Simulation summary

r²SCAN+U predicts that monoclinic Cr3V2O10 (Cm, monoclinic) has a magnetization M of 0.53 μB/atom.

HSE06 predicts that monoclinic Zn2P2S6 (C2/m, monoclinic) has a magnetization M of 0.00 μB/atom.

r2SCAN gives RuNbO4 (Pc) a magnetization M of 0.00 μB/atom.

r²SCAN+rVV10 predicts that orthorhombic Cs2Na2SiSe4 (Ibam, orthorhombic) has a magnetization M of 0.00 μB/atom.

r2SCAN gives Ta2MoRe (Fm-3m) a magnetization M of 0.00 μB/atom.

r²SCAN+D4 gives monoclinic OH2Cl (Cm, monoclinic) a magnetization M of 0.00 μB/atom.

r2SCAN predicts that monoclinic NaAlSi3O8 (P2, monoclinic) has a magnetization M of 0.00 μB/atom.

r²SCAN+U gives triclinic CoNbF6 (P-1, triclinic) (remark: the magnetic order is undecided) a magnetization M of 0.00 μB/atom.

r²SCAN+U predicts that tetragonal Yb2VO4 (I4_1/acd, tetragonal) (remark: the magnetic order is undecided) has a magnetization M of 0.00 μB/atom.

r2SCAN gives hexagonal MnFe3Ge2 (P-62m, hexagonal) a magnetization M of 1.62 μB/atom.

r²SCAN+U gives AgMnF3 (Pm-3m) a magnetization M of 0.00 μB/atom.

r2SCAN gives rhombohedral Li5Ge2 (R-3m, rhombohedral) a magnetization M of 0.00 μB/atom.